PBEsol ΔSCF on r2SCAN+rVV10 geometries run on Mo(110), with half a layer of O in threefold hollows (2×1), surface Mo atom (bonded to H, 2 O and 10 Mo; 1.1 Å below the adsorbate-free surface's top heavy atom) beside reacted SiH4 (split into SiH3 (on O) and H (on Mo)), coverage 0.89 per nm² (remark: its lab check passed, but had no case like this; other products may be lower) finished: binding energy Eb of the molybdenum 3d5/2 level with respect to the Fermi energy after calibration to one experimental line = 228.13 eV, XPS chemical shift of Mo 3d5/2 from the substrate component = 0.23 eV